Computed values

- non-crystalline SiO2 bearing 4.1 fluorine atoms per nm², etch step (*O)2SiF2 + ClF3(g) → (*O)SiF3 + *OClF2 (ClF3 breaking the Si-O back bond; once the site has reacted with 1 HF), at the Si that starts bonded to F at 1.56, F at 1.57, O at 1.60 and O at 1.60 Å, whose 1.60 Å bond breaks, 1.45 nm² cell: r2SCAN+rVV10 (remark: this method missed its lab check on barriers; a lower path may exist; one patch of a glass that a learned potential made; one site of one small amorphous model; the surface is metastable, as it has a lower form) reaction barrier measured from the adsorbed initial state 0.66 eV, ΔETS vs. isolated reactants 0.18 eV, reverse activation energy 0.62 eV, effective activation energy Ea,eff (greatest rise from any state to any later state) 0.66 eV
- β-Si3N4(0001) terminated with 6.0 NH2 and 6.0 NH groups per nm², reaction N-H* + Al(OiPr)3 → N-Al(OiPr)2* + iPrOH (first ligand exchange), 1.50 nm² cell: HSE06-D3(BJ)//r2SCAN+rVV10 (remark: r2SCAN+rVV10 missed its lab check on barriers) ΔE‡ relative to the adsorbed reactants 1.18 eV, ΔETS (vs. separated reactants) -1.23 eV, reverse activation barrier Ea,r with respect to the adsorbed products 0.42 eV
- H-covered Si(110) with one adatom bound to each topmost Si, etch step (*Si)(*SiH)2Si• + CH3F(g) → (*Si)(*SiH)2SiF + CH3(g) (the dangling bond taking F from CH3F), 1.25 nm² cell: rev-vdW-DF2//r2SCAN+rVV10 (remark: r2SCAN+rVV10 missed its lab check on barriers; semilocal DFT tends to lower or remove radicals' barriers) reaction barrier measured from the adsorbed initial state 0.63 eV, ΔETS vs. isolated reactants 0.46 eV, reverse activation barrier with respect to the adsorbed final state 1.36 eV, overall activation barrier including desorption (largest uphill energy difference from any state to a later one) 0.63 eV
- H-covered Ge(110) with one adatom bound to each topmost Ge, etch step Cl2(g) → Cl (on a further Ge) + Cl (on the site's own Ge and its neighbour Ge), with the surface's Ge-Ge and Ge-Ge (the named bond) parted (the first reaction of Cl2 near the Ge-Ge chain bond of (*Ge)(*GeH)2GeCl), 1.36 nm² cell: HSE06-D3(BJ)//r2SCAN+rVV10 (remark: r2SCAN+rVV10 missed its lab check on barriers; another bond may react more easily) reaction barrier measured from the adsorbed initial state 0.84 eV, ΔETS vs. isolated reactants 0.58 eV, reverse activation energy 1.24 eV, effective activation energy Ea,eff (greatest rise from any state to any later state) 0.84 eV
- TeO2 (amorphous), reaction Te-O + NH3 → Te-NH2 + H-O of one molecule with one Te-O bond, at one 1.99 Å bond picked as typical, with the attacked Te bonded to 4 O, and the leaving O to 2 Te at an angle of 123° to the bond: rev-vdW-DF2 on r2SCAN+rVV10 geometries (remark: barely checked against measurements; a learned potential made the glass; other bonds change too; probably about 0.2 eV too low, to judge by coupled cluster on molecules; includes the molecule's move from another atom, where it may react more easily; the attacked bond doesn't fully break) E_act with respect to the molecule's most favorable state next to the bond 1.47 eV
- bare wurtzite ZnO(10-10), etch step CH2F2(g) → CH2F (on 1 O and 1 Zn) + F (on 1 Zn), with the surface's Zn-O formed, and Zn-O parted (CH2F2 breaking its C-F bond), 1.34 nm² cell: r2SCAN+rVV10 (remark: not checked against measurements) reaction barrier measured from the adsorbed initial state 1.49 eV, ΔETS vs. isolated reactants 0.77 eV, reverse activation energy 2.40 eV